formula & symmetry & case & method & remark & result \\
\hline
Ti3CN & P3112 & - & r²SCAN & - & average surface energy of the equilibrium crystal shape 2.01 J/m^2; flatness of the crystal's equilibrium form 1.05; elongation ratio of the Wulff shape 1; formation energy of a 5-nanometer particle -1.109 eV atom⁻¹ \\
orthorhombic Al2 As2 Te1 Zn1 & Cmc2$_1$ & - & r2SCAN, without spin-orbit coupling, at 300 K & - & electron effective mass for density of states calculations 0.53 m0; hole density-of-states effective mass 0.81 m0 \\
monoclinic silver titanium telluride Ag$_2$TiTe$_3$ & C2/m & (130) surface plane & r2SCAN+rVV10 & perhaps lowered by a distortion & surface energy σ 0.24 J/m^2 \\
triclinic Ag1 Bi1 La12 Mg5 O36 Pt5 & P$\bar{1}$ & - & HSEsol & - & theoretical electronic band gap 2.92 eV \\